Simulation summary

r²SCAN gives an In atom (bonded to 6 O; to 5 O without the defect; 3.28 Å from the defect) at interstitial H (charge -1; as a hydroxyl; nearest metals Zn at 2.6 Å, Zn at 2.7 Å, Zn at 2.8 Å, In at 2.9 Å and In at 3.3 Å) in amorphous InGaZnO₄ generated with a cooling rate of 270 K/ps (remark: such values missed their lab check, which had only other elements; a learned potential made the glass; metals trap two of the electrons, and in HSE06 such forms are almost never as stable as charge +1; includes a lasting rearrangement of the glass) an indium-115 quadrupolar coupling C_Q of 165 MHz and an asymmetry ηQ of the quadrupole coupling tensor of 0.84.